Simulation summary

We ran r2SCAN meta-GGA on La_Th in Al₂Th₂C₃ in Pnnm (substitution level 1/8) and found that its lattice parameter a is 5.433 Å, its b lattice parameter is 11.65 Å, its c-axis lattice parameter is 3.520 Å, its average nearest-neighbor distance at the 6-coordinate dopant site is 2.738 Å and its ΔV/V (per-atom volumes) is 0.737 %.
When Ag substituting for Mg in MgSO4 in Pmn21 (1 in 4) is calculated with HSE06 hybrid DFT (remark: doubtful: this method may have relaxed the cell to another structure than the given one), the theoretical largest gap near EF is 4.449 eV and the theoretical HOMO-LUMO gap is 2.209 eV.